[PBE] Be4N4Si (space group P-43m, #215): density = 3.00 g/cm³, energy above competing phases = 121 meV/atom, cohesive energy = 5.51 eV/atom
[PBE] CeP2Th (space group P4/mmm, #123): density = 7.24 g/cm³, energy above competing phases = -14 meV/atom, cohesive energy = 5.97 eV/atom, states at Fermi level = 1.43 per eV per atom
[r2SCAN] Li5(CN2)N (space group P-6m2): density = 1.69 g/cm³, energy above competing phases = 39 meV/atom, cohesive energy = 3.90 eV/atom
[PBEsol] O3VZn (space group Cmcm, #63): density = 3.95 g/cm³